Computed values

1. carbon interstitial near the interface of nitrided SiO2 on polar 4H-SiC surfaces, 5.6 Å into the amorphous SiO2 from interface 1, the Si face, (0001), of 4H-SiC against nitrided SiO2, bonded to 1 O + 1 Si at charge +2, bonded to 1 O + 2 Si at charge -1, Fermi level at the VBM of 4H-SiC, against graphite: HSE06 hybrid DFT (remark: one site in one model; includes a wider rearrangement of the stack; not converged with the cell's size; not checked against measurements) formation energy (q = +2) 4.91 eV
2. amorphous Ga-Zn oxide (Ga:Zn = 2:1), Ga atom (bonded to 4 O; 3.34 Å from the defect) at an O vacancy with one H 2.2 Å away (charge -1; as H on metal; the missing O was bonded to 2 Ga and 1 Zn; the metals nearest to the vacant site are Ga at 1.2 Å, Zn at 1.9 Å, Ga at 2.4 Å, Ga at 2.7 Å and Zn at 3.1 Å): r2SCAN meta-GGA (remark: such values missed their lab check; a learned potential made the glass; metals trap two of the electrons) ⁷¹Ga C_Q 22.5 MHz, asymmetry parameter η of the electric field gradient tensor 0.40
3. MgO (Fm-3m), B on Mg's site next to Ti on Mg's site, charge +2, spin 1/2, about C1 symmetry, nucleus: Ti with 6 O at 1.97 to 2.15 Å, part of the defect and with the most spin: DD-PBE0 on HSE06 geometries (remark: transition-metal guests' couplings missed their lab check; much of the isotropic part may be the PAW potential's error; the orbital term is left out, and may be large) A_iso(⁴⁷Ti) 45.2 MHz
4. cubic CoSi2 (Fm-3m, No. 225), palladium diffusion by exchange with a vacancy, starting from Pd on Si's site and a vacancy of Si, whose lowest pair has Pd moved to Co's site: PBEsol on r2SCAN geometries (remark: the same calculation in r2SCAN missed its lab check; a structure wasn't relaxed in its final electronic state; an upper bound) activation energy of diffusion at a fixed vacancy concentration 0.93 eV